| compound | space group | functional | result |
|---|---|---|---|
| Sn4Pd3Sr2Ge | P-4m2, #115 | r2SCAN | unscreened Drude plasma frequency ħω_p 4.24 eV; minimum unscreened plasma energy over polarizations 2.28 eV; lowest plasmon excitation energy 12.12 eV; Q_LSP (−ε′/ε″) at 633 nm 0.70; solar absorptance at zero transmittance 37 %; VLT (10 nm film) 38 % |
| Ni2TaHf3 | Fmm2, #42 | r2SCAN | unscreened Drude plasma frequency ħω_p 2.77 eV; minimum unscreened plasma energy over polarizations 2.33 eV; lowest plasmon excitation energy 17.76 eV; Q_LSP (−ε′/ε″) at 633 nm 0.33; solar absorptance at zero transmittance 35 %; VLT (10 nm film) 21 % |
| AgCuTi | P4/nmm, #129 | r2SCAN | unscreened Drude plasma frequency ħω_p 3.81 eV; minimum unscreened plasma energy over polarizations 3.33 eV; lowest plasmon excitation energy 10.50 eV; Q_LSP (−ε′/ε″) at 633 nm 0.48; solar absorptance at zero transmittance 35 %; VLT (10 nm film) 19 % |
| Ga4AuMg5 | P4/mmm, #123 | r2SCAN | unscreened Drude plasma frequency ħω_p 9.06 eV; minimum unscreened plasma energy over polarizations 8.45 eV; lowest plasmon excitation energy 12.99 eV; Q_LSP (−ε′/ε″) at 633 nm 4.3; solar absorptance at zero transmittance 12 %; VLT (10 nm film) 33 % |
| GaInAu3Sb | P2_1/m, #11 | r2SCAN | unscreened Drude plasma frequency ħω_p 6.05 eV; minimum unscreened plasma energy over polarizations 4.70 eV; lowest plasmon excitation energy 11.66 eV; Q_LSP (−ε′/ε″) at 633 nm 1.1; solar absorptance at zero transmittance 21 %; VLT (10 nm film) 18 % |
| Y2ScB6 | Pbam | r2SCAN | unscreened Drude plasma frequency ħω_p 2.64 eV; minimum unscreened plasma energy over polarizations 2.20 eV; lowest plasmon excitation energy 17.17 eV; solar absorptance at zero transmittance 55 %; VLT (10 nm film) 32 %; hyperbolic bandwidth 0.00 eV |
| BiZn6Ag6 | Immm, #71 | r2SCAN | unscreened Drude plasma frequency ħω_p 4.50 eV; minimum unscreened plasma energy over polarizations 3.93 eV; lowest plasmon excitation energy 9.99 eV; Q_LSP (−ε′/ε″) at 633 nm 0.48; solar absorptance at zero transmittance 30 %; VLT (10 nm film) 12 % |
| Al8Ga2Pd3 | Cmmm, #65 | r2SCAN | unscreened Drude plasma frequency ħω_p 4.14 eV; minimum unscreened plasma energy over polarizations 3.71 eV; lowest plasmon excitation energy 15.60 eV; solar absorptance at zero transmittance 37 %; VLT (10 nm film) 12 %; hyperbolic bandwidth 0.00 eV |
| GaIrRhSc | F-43m, #216 | r2SCAN | unscreened Drude plasma frequency ħω_p 2.78 eV; lowest plasmon excitation energy 14.49 eV; Q_LSP (−ε′/ε″) at 633 nm 0.17; solar absorptance at zero transmittance 45 %; VLT (10 nm film) 32 %; average interband ε₂ between 800 and 2500 nm 41 |
| Sc2Ni2Zn3 | C2/m | r2SCAN | unscreened Drude plasma frequency ħω_p 4.18 eV; minimum unscreened plasma energy over polarizations 2.84 eV; lowest plasmon excitation energy 13.56 eV; Q_LSP (−ε′/ε″) at 633 nm 0.31; solar absorptance at zero transmittance 39 %; VLT (10 nm film) 29 % |
| Rh5Y2Sb2 | P4/mmm, #123 | r2SCAN | unscreened Drude plasma frequency ħω_p 3.25 eV; lowest plasmon excitation energy 12.80 eV; Q_LSP (−ε′/ε″) at 633 nm 0.14; solar absorptance at zero transmittance 39 %; VLT (10 nm film) 23 %; hyperbolic bandwidth 0.00 eV |
| InPdLa | P-62m, #189 | r2SCAN | unscreened Drude plasma frequency ħω_p 3.32 eV; minimum unscreened plasma energy over polarizations 2.79 eV; lowest plasmon excitation energy 11.79 eV; Q_LSP (−ε′/ε″) at 633 nm 0.01; solar absorptance at zero transmittance 44 %; VLT (10 nm film) 28 % |